Calculated properties

When L12 TiPd₃ is calculated with HSE06, the lowest optical-branch frequency at the BZ center (negative for an imaginary mode) is 127.0 cm-1.
When ScMn2B6 [Immm] is calculated with SevenNet-l3i5 (machine-learned potential), the lowest optical-branch frequency at the BZ center (negative for an imaginary mode) is 106.9 cm-1.
We ran HSE06+D3(BJ) on C18H10Cl2 [P-1] and found that its lowest optical-branch frequency at the BZ center (negative for an imaginary mode) is 24.18 cm-1.
We ran r2SCAN+rVV10 on MnPt₂PdCo₂ [#99] (remark: doubtful) and found that its lowest optical-branch frequency at the BZ center (negative for an imaginary mode) is 76.49 cm-1.
We ran r2SCAN on Au₂HgSiS₃Se [#8] and found that its lowest optical-branch frequency at the BZ center (negative for an imaginary mode) is 17.06 cm-1.
We ran r2SCAN+D3(BJ) on C8H28F6N2O4V2 [P-1] and found that its lowest optical-branch frequency at the BZ center (negative for an imaginary mode) is 43.48 cm-1.
When LiTiIrSi [#216] is calculated with PBEsol, the lowest optical-branch frequency at the BZ center (negative for an imaginary mode) is 232.4 cm-1, the mean high-frequency relative permittivity is 18.28, the directionally averaged long-wavelength refractive index is 4.276 and the refractive index difference ne − no is 0.000.
We ran PBEsol on Mg₂SiSe₄ [#227] and found that its lowest optical-branch frequency at the BZ center (negative for an imaginary mode) is 63.75 cm-1.
We ran PET-OMat-S (machine-learned potential) on HgPb₂SnS₄ [#12] and found that its lowest optical-branch frequency at the BZ center (negative for an imaginary mode) is -80.54 cm-1.
When NaCaTlGe [#216] is calculated with PBEsol, the lowest optical-branch frequency at the BZ center (negative for an imaginary mode) is 46.58 cm-1.
When AuAlS2 [P42/m] is calculated with PBEsol (remark: doubtful: it relaxed to a cell whose proportions differ from the given one's by over 8%), the lowest optical-branch frequency at the BZ center (negative for an imaginary mode) is 49.34 cm-1, the mean high-frequency relative permittivity is 4.896, the directionally averaged long-wavelength refractive index is 2.213 and the refractive index difference ne − no is 0.051.
When DyInSe₂ [#166] is calculated with MACE-MPA-0 (machine-learned potential), the lowest optical-branch frequency at the BZ center (negative for an imaginary mode) is 38.28 cm-1.
We ran rVV10 on C2H6N4Se2 [P21/c] (at 3 GPa) and found that its lowest optical-branch frequency at the BZ center (negative for an imaginary mode) is 62.83 cm-1.
We ran PET-OMat-S (machine-learned potential) on Mn₈Sn [#139] and found that its lowest optical-branch frequency at the BZ center (negative for an imaginary mode) is 122.7 cm-1.
We ran PET-MAD-S 1.6+D3(BJ) (machine-learned potential) on HfPt₂S₃Se₃ [#156] and found that its lowest optical-branch frequency at the BZ center (negative for an imaginary mode) is 24.16 cm-1.
When Sc₄Po₃Te [#221] is calculated with PET-MAD-S 1.6 (machine-learned potential), the lowest optical-branch frequency at the BZ center (negative for an imaginary mode) is -71.96 cm-1.
When Ti₃VFe₄ [#123] is calculated with MACE-MPA-0 (machine-learned potential), the lowest optical-branch frequency at the BZ center (negative for an imaginary mode) is 93.77 cm-1.
We ran rVV10 on CF₄ [#15] and found that its lowest optical-branch frequency at the BZ center (negative for an imaginary mode) is 37.39 cm-1.
When Hg₆S₂SeTe₃ [#156] is calculated with SevenNet-l3i5 (machine-learned potential), the lowest optical-branch frequency at the BZ center (negative for an imaginary mode) is 12.32 cm-1.
When NiAgBi4 [P4/mmm] is calculated with SevenNet-l3i5 (machine-learned potential), the lowest optical-branch frequency at the BZ center (negative for an imaginary mode) is 29.29 cm-1.
When IrPtNiSi₃ [#25] is calculated with PET-OMat-S (machine-learned potential), the lowest optical-branch frequency at the BZ center (negative for an imaginary mode) is 16.08 cm-1.
When Pd3Ni5 [P4/mmm] is calculated with EAM (force field), the lowest optical-branch frequency at the BZ center (negative for an imaginary mode) is 63.18 cm-1.
When Sn₆SSe₄Te [#156] is calculated with PET-OMat-S (machine-learned potential), the lowest optical-branch frequency at the BZ center (negative for an imaginary mode) is 23.17 cm-1.
We ran SevenNet-0+D3(BJ) (machine-learned potential) on CdHfF₆ [#123] and found that its lowest optical-branch frequency at the BZ center (negative for an imaginary mode) is -94.11 cm-1.